- Ta₂WGe₃Si₃ (C2), neutral Ta vacancy defect, simulation box of 27 atoms: GGA-PBEsol density of states within about 0.4 eV of the Fermi level 0.307 states/eV per atom
- Cs₄AsI (R3̄m), neutral Cs vacancy defect (next to 1 As), 24-atom host supercell, chemical potentials taken from the elemental phases: r²SCAN formation energy 1.0 eV
- K₂ScSbTe₄ (P2/m), neutral Sb vacancy defect, simulation box of 32 atoms: HSE (remark: doubtful: a missing or small moment may come from starting with too little spin, or none) calculated gap between filled and empty levels 0.000 eV
- Rb₂MgCl₂Br₂ (I4/mmm), (100) surface, 5.0-Å-thick slab: HSEsol electron affinity 1.6 eV
- Mg8La (I4/mmm), (110) surface, 13.6 Å film: HSEsol (remark: doubtful: it includes the strain energy of another functional's geometry) surface energy 0.8 J/m²
- Ca2ZnSn (P4/mmm), neutral Ca vacancy, 32-atom cell, from the pure elements: GGA-PBEsol formation energy 1.8 eV
- MgZn₂NiO₄ (Cmmm): OFR2 largest spin moment on one atom 1.594 μB, energy of mixing from Mg3NiO4 and Zn3NiO4 in the Cmmm structure 4.070 meV/atom
- MoPd2 (I4/mmm), In substituting for Pd, 1 in 18: GGA-PBEsol density of states within about 0.4 eV of the Fermi level 0.747 states/eV per atom
- Hf₃PtCu₂Zn₃ (P31m): r²SCAN lattice constant a 6.842 Å, lattice constant c 3.595 Å
- La2Co2O5 (C2/c): N12 (remark: doubtful: it includes the strain energy of another functional's geometry) formation energy -2.2 eV per atom
- Fe₃CoRh₄As₈ (Cm): HSE calculated band gap 0.0 eV
- VMoO₅ (Cm), (010) surface, 9.3-Å-thick slab: GGA-PBEsol density of states within about 0.2 eV of the Fermi level 0.368 states/eV per atom